Simulation summary

Mn6Hg2CN in P4/mmm by LDA (remark: doubtful: it includes the strain energy of another functional's geometry) => formation energy 0.10 eV per atom
WMo3S4Se4 in P3m1, ε_[11-20] = +3%, uniaxial by PBE+D3(BJ) => volume 18.8 Å³ per atom